formula; case; method; remark; result
P63/mmc Be(10-10) on P43212 ZnP2(001); -; r2SCAN+rVV10 with HSE06 band edges; this method failed a lab check: a barrier's change between two metals on one substrate; "electron injection barrier 0.94 eV; hole injection barrier 1.19 eV"
crystalline WC in contact with HfO₂; -; r2SCAN meta-GGA; "a learned potential made the glass; this method failed its lab check"; effective work function of the metal on the dielectric 4.370 eV
monoclinic La₂SiO₅ (010) with a B1 NdTe (100) overlayer; -; r2SCAN+rVV10; -; "shortest distance across the interface 2.32 Å; interface dipole (ID) 0.93 eV"
I4/mmm NbPd3(001) on F-43m CdSe(100); -; r2SCAN+rVV10; -; "shortest distance across the interface 2.57 Å; interface dipole (ID) -0.73 eV"
crystalline Ir3Hf on amorphous ZrO2 with 2 O/nm² between them; -; r2SCAN with HSE06 band edges; "a learned potential made the glass; doubtful"; hole injection barrier 3.25 eV
crystalline Ru₃Ni in contact with HfSiO₄, interfacial oxygen 2 nm⁻²; -; r2SCAN meta-GGA; a learned potential made the glass; "Φ_m,vac (separated metal slab) 5.329 eV; unrelaxed work of separation 1.035 J/m^2"
P-4m2 AlInAs2(100) [zincblende (110)] on F-43m LiAlGe(110); -; r2SCAN+rVV10; -; "separation work 1.86 J/m^2; shortest distance across the interface 2.51 Å; interface dipole (ID) 0.51 eV"
orthorhombic FeAl₆ (111) on zircon-type TaBO₄ (110); -; r2SCAN+rVV10 with HSE06 band edges; this method failed a lab check: a barrier's change between two metals on one substrate; "electron injection barrier 0.81 eV; hole injection barrier 4.48 eV"
tetragonal AlInAs₂ (112) [zincblende (110)] covered by cubic GaAs (110), lattice match 2; -; HSE06 hybrid DFT; not checked against measurements; "valence band offset of GaAs with respect to AlInAs₂ 0.12 eV; conduction band offset of GaAs with respect to AlInAs₂ 0.04 eV"
crystalline Ti3Cd on amorphous ZrO2; -; r2SCAN meta-GGA; a learned potential made the glass; "Φ_m,vac (separated metal slab) 3.689 eV; unrelaxed work of separation 3.920 J/m^2"
interface of In₀.₅₆₂₅Al₀.₄₃₇₅As₀.₁₂₅P₀.₈₇₅ with GaAs, coherently strained to (001)-oriented GaAs; -; HSE06 + SOC; -; "conduction band offset of GaAs with respect to In₀.₅₆₂₅Al₀.₄₃₇₅As₀.₁₂₅P₀.₈₇₅ -0.263 eV; valence band offset of In₀.₅₆₂₅Al₀.₄₃₇₅As₀.₁₂₅P₀.₈₇₅ with respect to GaAs -0.557 eV; calculated band gap E_g of In₀.₅₆₂₅Al₀.₄₃₇₅As₀.₁₂₅P₀.₈₇₅ 2.124 eV; calculated band gap E_g of GaAs 1.304 eV"
P21/m ZrTe3(10-1) on Cmce P(010); -; r2SCAN+rVV10; this method failed a lab check: work of separation; separation work 0.36 J/m^2
cubic CdSe (110) with an orthorhombic BaCl₂ (100) overlayer; -; r2SCAN+rVV10; -; "separation work 0.43 J/m^2; shortest distance across the interface 2.59 Å; interface dipole (ID) -0.38 eV"
cubic BeSe (110) covered by tetragonal CuAlS₂ (110); -; r2SCAN+rVV10; this method missed its lab check; conduction band offset of CuAlS₂ with respect to BeSe -0.15 eV
Sn/AlGaSb₂ (001) stack; -; r2SCAN meta-GGA; -; interfacial energy σ 0.18 J/m^2
trigonal CuScS₂ (11-20) covered by cubic MgSe₂ (110); -; r2SCAN+rVV10 with HSE06 band edges; -; "valence band offset of MgSe₂ with respect to CuScS₂ -0.53 eV; conduction band offset of MgSe₂ with respect to CuScS₂ 0.28 eV"
interface of LaScO₃ with Ba₀.₅Pb₀.₅ZrO₃, coherently strained to (001)-oriented Ba₀.₅Pb₀.₅ZrO₃; -; a dielectric-dependent hybrid + SOC; this method failed a lab check: barrier for electrons; conduction band offset of Ba₀.₅Pb₀.₅ZrO₃ with respect to LaScO₃ -1.203 eV
cubic YNiBi (110) with a cubic MgPd (110) overlayer; -; r2SCAN+rVV10; this method failed a lab check: work of separation; separation work 2.19 J/m^2
t-ZrO₂ (101) covered by rhombohedral GeSb₂Te₄ (0001); -; r2SCAN+rVV10 with HSE06 band edges; -; valence band offset of GeSb₂Te₄ with respect to ZrO₂ 3.54 eV
tetragonal PbTiO₃ (100) covered by orthorhombic CuSbS₂ (001); -; r2SCAN+rVV10 with HSE06 band edges; -; "valence band offset of CuSbS₂ with respect to PbTiO₃ 0.38 eV; conduction band offset of CuSbS₂ with respect to PbTiO₃ -0.84 eV"
α-Li₃N (11-20) with an orthorhombic Ag₃Sn (100) overlayer; -; r2SCAN+rVV10; -; "shortest distance across the interface 2.19 Å; interface dipole (ID) 1.55 eV"
interface of In₀.₂₅Ga₀.₇₅Sb with InAs, coherently strained to (001)-oriented AlP₀.₀₆₂₅Sb₀.₉₃₇₅; -; HSE06 + SOC; -; "conduction band offset of InAs with respect to In₀.₂₅Ga₀.₇₅Sb -0.782 eV; valence band offset of In₀.₂₅Ga₀.₇₅Sb with respect to InAs 0.631 eV; calculated band gap E_g of In₀.₂₅Ga₀.₇₅Sb 0.393 eV; calculated band gap E_g of InAs 0.243 eV"
C in place of Si at the interface of Y3Si5(0001) on Si(111); 1.3×10¹⁴ per cm²; HSE06 hybrid DFT; "another sort of site lies lower; an idealized interface; the same calculation in r2SCAN failed its lab check"; "E(Si site, interior of Si) − E(main interface site) 0.06 eV; energy change on moving the impurity from the main interface site to a substitutional site in the third atomic layer of Si 0.00 eV; energy change on moving from the main interface site to an interstitial site in the interface 0.02 eV; dopant energy on the Si sublattice deep inside Y₃Si₅, relative to the primary interface site 0.79 eV"
PtSn₂/F-terminated diamond (111) stack; -; r2SCAN meta-GGA; -; interfacial energy σ -5.20 J/m^2